First-principles data

At the PBEsol+DMFT level, Sr2RhCoSi2 in P-4m2 shows a largest long-lived d-shell local moment in the paramagnetic state of 0.067 μB, a largest unscreened (instantaneous) d-shell local moment of 1.367 μB and a mass enhancement m*/m of 1.083. At the PBEsol+DMFT level, YHfCoGe2 in I-4m2, tetragonal shows a largest long-lived d-shell local moment in the paramagnetic state of 0.350 μB, a largest unscreened (instantaneous) d-shell local moment of 1.501 μB and a mass enhancement m*/m of 1.345. At the PBEsol+DMFT level, Ru2CoPt4Ti in P4/mmm, tetragonal (remark: not the ground state) shows a largest long-lived d-shell local moment in the paramagnetic state of 1.364 μB, a largest unscreened (instantaneous) d-shell local moment of 1.835 μB and a mass enhancement m*/m of 2.045. At the PBEsol+DMFT level, Ca2RuAg3O6 in C2/m, monoclinic shows a largest long-lived d-shell local moment in the paramagnetic state of 2.424 μB and a largest unscreened (instantaneous) d-shell local moment of 2.726 μB. According to PBEsol+DMFT, BaTiSe3 in I4/mcm has a largest long-lived d-shell local moment in the paramagnetic state of 0.000 μB and a largest unscreened (instantaneous) d-shell local moment of 1.485 μB. According to PBEsol+DMFT, Nb2Co in P-3m1, trigonal has a largest long-lived d-shell local moment in the paramagnetic state of 0.676 μB, a largest unscreened (instantaneous) d-shell local moment of 1.749 μB and a mass enhancement m*/m of 1.829. At the PBEsol+DMFT level, L12 PtCo3 (biaxially strained by -1.6% in the (110) plane) shows a largest long-lived d-shell local moment in the paramagnetic state of 0.813 μB, a largest unscreened (instantaneous) d-shell local moment of 1.642 μB and a mass enhancement m*/m of 2.195. At the PBEsol+DMFT level, MnPt5Sb in P4/mmm (on the lattice of MnCu5Sb) shows a largest long-lived d-shell local moment in the paramagnetic state of 3.582 μB and a largest unscreened (instantaneous) d-shell local moment of 3.741 μB. According to PBEsol+DMFT, Hf2CrMn in Fm-3m, cubic has a largest long-lived d-shell local moment in the paramagnetic state of 1.871 μB, a largest unscreened (instantaneous) d-shell local moment of 2.580 μB and a mass enhancement m*/m of 2.677. At the PBEsol+DMFT level, AgNi2IO6 in R3 (+2% biaxial strain in the (0001) plane, other dimensions held) (remark: not the ground state) shows a largest long-lived d-shell local moment in the paramagnetic state of 1.914 μB and a largest unscreened (instantaneous) d-shell local moment of 1.940 μB. At the PBEsol+DMFT level, Cu2MoTe4 in I-42m, tetragonal shows a largest long-lived d-shell local moment in the paramagnetic state of 0.000 μB and a largest unscreened (instantaneous) d-shell local moment of 1.794 μB. According to PBEsol+DMFT, B2 NiZn has a largest long-lived d-shell local moment in the paramagnetic state of 0.069 μB, a largest unscreened (instantaneous) d-shell local moment of 0.900 μB and a mass enhancement m*/m of 1.295.